First-principles data

a-SiO₂ (4.1 OH/nm²), reaction Ru(acac)2(CO)2 → Ru(acac)2(CO)* + CO (Ru(acac)2(CO)2 = bis(acetylacetonato)dicarbonylruthenium) at a full inhibitor layer of bis(dimethylamino)dimethylsilane (bound by SiMe2(NMe2)2 + H* → SiC4H12N* + C2H7N; 2.1 per nm²), less one molecule per cell,, simulation cell cross-section 1.45 nm²
functional: r²SCAN+rVV10
remark: not checked against measurements; one patch of a glass that a learned potential made; the reference layer relaxed to a lower form; the slab has a lower form
ΔE_rxn (separated reactants → adsorbed products): 0.69 eV
overall reaction energy, separated reactants to separated products: 0.92 eV

alumina (Al₂O₃) (R3̄c, #167), corundum prototype, [101̄1̄] tensile test, uniaxial stress state
functional: r2SCAN
transverse strain perpendicular to the loading direction and to [1̄21̄0] at 1% tensile strain: -0.2 %
transverse strain perpendicular to the loading direction and to [1̄21̄0] at 2.5% tensile strain: -0.5 %
transverse strain perpendicular to the loading direction and to [1̄21̄0] at 5% tensile strain: -1.0 %
transverse strain perpendicular to the loading direction and to [1̄21̄0] at 7.5% tensile strain: -1.4 %
transverse strain perpendicular to the loading direction and to [1̄21̄0] at 8.8% tensile strain: -1.6 %
transverse strain perpendicular to the loading direction and to [1̄21̄0] at 10% tensile strain: -1.7 %

antiparallel bilayer of GaSe-type AlTe on InSe in AbbA CbbC stacking, stacking order: bottom → top, anions: uppercase, in-plane lattices: strained to match
functional: rev-vdW-DF2
remark: not checked against measurements
VB edge position relative to E_vac on the upper side: -5.371 eV
CBM vs. vacuum (top surface): -4.406 eV

amorphous 1:1:2 indium-gallium-zinc oxide, Ga atom (neighbours O at 1.78, 1.80 and 1.81 Å; nearest metal In at 2.99 Å; 1.8 Å from the defect) at an O vacancy (charge +1; the missing O was bonded to 1 In and 2 Ga; nearest metals Ga at 1.8 Å, Ga at 1.8 Å, In at 2.3 Å, Zn at 3.1 Å and Ga at 3.4 Å)
functional: HSE06 on r²SCAN geometries
remark: a learned potential made the glass; this form is never the stable one in HSE06
s-like net spin within the atom's PAW radius: 0.024 electrons
p-orbital spin population in the atom's PAW sphere: 0.056 electrons
l = 2 spin population in the atom's PAW augmentation sphere: 0.017 electrons

the aqueous half-reaction [MoO(OH)3(H2O)] + H2O + H⁺ + e⁻ ⇌ [Mo(OH)4(H2O)2]
functional: r²SCAN-D4/SMD//B3LYP-D4 with no outer waters
remark: the same calculation in ωB97M-V/SMD missed its lab check; the method's mean absolute error on like measurements is 0.26 V
standard reduction potential vs. SHE: -0.76 V

gas-phase dissociation GaMe(hfac) → Ga(hfac) + CH3, hfac: hexafluoroacetylacetonato
functional: r²SCAN-D4//ωB97X-D3(BJ)
remark: not checked against measurements
bond strength (BDE, 0 K): 1.39 eV

a-InGaZnO₄ model prepared by cooling at 270 K/ps, Ga atom (bonded to 4 O; 2.61 Å from the defect) at interstitial H (charge -1; as H on metal; nearest metals Zn at 1.6 Å, Ga at 2.4 Å, Ga at 2.6 Å, Zn at 3.3 Å and Zn at 3.4 Å)
functional: HSE06 on r²SCAN geometries
remark: such values missed their lab check; a learned potential made the glass; usually not the lowest form at this charge; includes a lasting rearrangement of the glass
⁷¹Ga quadrupolar coupling constant C_Q: -25.9 MHz

pair of neutral O and La atoms in vacuum, lowest state found, referenced to the free atoms
functional: scalar-relativistic CCSD(T)
remark: not checked against measurements
E_int at R = 0.8 Å: 184.3 eV
E_int at R = 0.9 Å: 107.4 eV
E_int at R = 1 Å: 59.58 eV
E_int at R = 1.1 Å: 31.09 eV
E_int at R = 1.2 Å: 14.31 eV
E_int at R = 1.3 Å: 4.469 eV

Cu₂O(100) with 5.6 bridging OH/nm² (model of native copper oxide), reaction Hf(NMe2)4 → Hf(NMe2)3* + NMe2* (Hf(NMe2)4 = tetrakis(dimethylamido)hafnium) at a full inhibitor layer of butylphosphonic acid (bound by BuPO3H2 + OH* → PC4H10O3* + H2O; 5.6 per nm²), less one molecule per cell,, lateral cell area 1.43 nm², under 10 Pa of gas
functional: transition-state theory on rev-vdW-DF2//r²SCAN+rVV10
remark: not checked against measurements; from a constrained structure, not a true saddle; the reference layer relaxed to a lower form; with estimated vibrations
log10(k/s⁻¹) from the adsorbed state at 250 °C: -68.9

wurtzite-type ZnO(0001) after fluorination to 5.6 bridge-bonded F nm⁻² and subsequent adsorption of 3.7 HF nm⁻², 1.08 nm^2 surface supercell
functional: r²SCAN+rVV10
remark: a rebuilt layer, which a real surface needn't reach; the polar slab has an unscreened field
Bader charge averaged over added fluorine atoms that each bind 4 Zn and sit over 0.6 Å below one or more of those: -0.80 e
average distance between added F and its bonded Zn neighbors (4 in all, at least one more than 0.6 Å above it): 2.194 Å

van der Waals stack of 4 WS₂ layers ordered AbA, BcB, CaC, AbA from the bottom up, stacking listed bottom to top, anions in uppercase
functional: optB86b-vdW
remark: not checked against measurements
VB edge position relative to E_vac on the upper side: -5.424 eV
CBM vs. vacuum (top surface): -4.286 eV

SiO2 on Si3N4 (model 2), mean line of the regular Si atoms inside the amorphous SiO2 in a stack
functional: HSE06 ΔSCF
remark: one small model of the interface; includes this model's interface dipole
Si 2p core-level binding energy referenced to the a-Si₃N₄ VBM (calibrated against one experimental line): 102.41 eV

clean m-HfO₂(1̄11), surface O atom (bonded to 2 Hf, and to Hf of the adsorbate; 0.1 Å above the adsorbate-free surface's top heavy atom) beside intact adsorbed Hf(NEtMe)4, 0.76 nm⁻² coverage
functional: HSE06 ΔSCF on r²SCAN+rVV10 geometries
remark: its lab check passed, but had no case like this
O 1s BE (vs. E_vac of the adsorbate-free surface, one-point calibration to experiment): 534.80 eV
O 1s BE shift from the substrate signal: -0.69 eV

β-silicon nitride, Si-site Mg, charge -1, spin 1/2, about Cs symmetry, nucleus: N with 3 Si at 1.72 to 1.74 Å, 2.76 Å from the atom with the most spin, mean of 2 alike
functional: r²SCAN on HSE06 geometries
¹⁴N nuclear quadrupole coupling constant: -2.24 MHz
site spin magnetisation (Voronoi-cell integration): 0.020 electrons

molybdenum (Mo) (Im3̄m, #229), substitutional Ta on the Mo site at the 1/2⟨111⟩ screw dislocation, dislocation with b = 1/2⟨111⟩ lying along ⟨111⟩, defect–image distance 8.1 Å along the line
functional: PBEsol
nearest-neighbor distance of Ta in the bulk: 2.73 Å
Löwdin atomic charge on Ta (bulk): 0.04 e

h-BN (P63/mmc), Cd on B's site
functional: r²SCAN+rVV10
remark: this charge state isn't settled
closest cadmium–nitrogen distance, charge state -2: 2.14 Å
Cd displacement from the ideal lattice site, charge state -2: 1.17 Å

diffusion of the W self-interstitial along the (211) twin boundary in C11b WSi2
functional: r2SCAN
remark: not checked against measurements; the defect's lowest form includes an antisite, and might come apart
E_seg relative to the same defect in bulk WSi₂ (negative = bound): -5.94 eV

loss of one H atom from adsorbed CH₂NH₂ to the Al/Sc-terminated Al₃Sc(111) surface, leaving CHNH₂* and H*
functional: r²SCAN+rVV10//rev-vdW-DF2
remark: not checked against measurements
energy of reaction with all species adsorbed separately: -0.27 eV

single Hf atom on freestanding 1H-WSe₂ monolayer with an Se divacancy formed by removing the top and bottom Se atoms of one column
functional: rev-vdW-DF2 on r²SCAN+rVV10 geometries
remark: not checked against measurements; leaving the opening costs more
out-of-plane migration barrier through the layer from the landing site: 3.06 eV

a (001) superlattice of perovskite SrTiO3 and SrSnO3, 1 and 1 cation planes in turn, stress-free, space group P1, pseudocubic axes a ≤ b
functional: PBEsol
remark: the same calculation in PBEsol on the r2SCAN+rVV10 structure missed its lab check; its symmetry isn't settled
a-axis high-frequency permittivity ε∞: 5.06
ion-clamped dielectric constant along b: 5.09
ε^∞_cc: 5.04

β-gallium oxide (C2/m, #12), Ga-site K, 4i site, CN = 6 (O), mean d = 2.00 Å
functional: DD-RSH-CAM
remark: a lower state may be missing
zero-phonon line energy E_ZPL for capture of an electron by the defect with charge -1: 2.85 eV
structural relaxation energy after a defect of charge -1 captures an electron: 1.42 eV
mean energy of the phonons coupled to electron capture by a center of charge -1: 55 meV
lower bound on the electron–phonon coupling strength (Huang–Rhys S) for electron capture at defect charge -1: 25.8
classical barrier height Eb for radiationless electron capture at defect charge -1: 0.36 eV
PL peak position for radiative electron capture by the -1 charge state: 1.43 eV

indium phosphide (InP), In monovacancy, charge -1, spin 1, about C2v symmetry, nucleus: P with 3 In at 2.52 to 2.53 Å, 3.99 Å from the atom with the most spin, mean of 2 alike
functional: r²SCAN on HSE06 geometries
remark: a lower, rearranged state exists; the ground state is unsure; the isotropic part lacks core polarization
³¹P Fermi contact hyperfine constant: 74.5 MHz
dipolar ³¹P hyperfine coupling T (A∥ = A_iso + 2T): 8.30 MHz

gaseous TeOCl2⁻, doublet, anion of: dichlorooxotellurium
functional: ωB97X-D3(BJ)
Te Hirshfeld charge: 0.35 e
O Hirshfeld charge: -0.43 e
partial charge per Cl atom (Hirshfeld): -0.46 e
Hirshfeld atomic spin population of tellurium: 0.59
Hirshfeld atomic spin population of oxygen: 0.35
per-atom Cl Hirshfeld spin population: 0.03

the gas-phase ion-pair formation e⁻ + MgCl(OH) → Mg(OH)⁺ + Cl⁻ + e⁻
functional: B2GP-PLYP-D3(BJ)//ωB97X-D3(BJ)
remark: not checked against measurements
thermodynamic threshold (T = 0 K): 8.67 eV